Calculated properties

formula & space group & case & theory & remark & M$_{tot}$ per cell [μ_B] & maximum local spin moment [μ_B] \\
\hline
tetragonal Ac$_{2}$O$_{2}$BrCl & P4mm, No. 99 & point defect Se$_{Cl}$, 1 out of 4 & r2SCAN+D3(BJ)-ATM & - & 1 & 0.637 \\
trigonal HfSnS$_{3}$Se & P3m1, No. 156 & point defect Br$_{S}$ (site 2 of 3), 1 out of 12 & r2SCAN0 & doubtful & 0.500 & 0.062 \\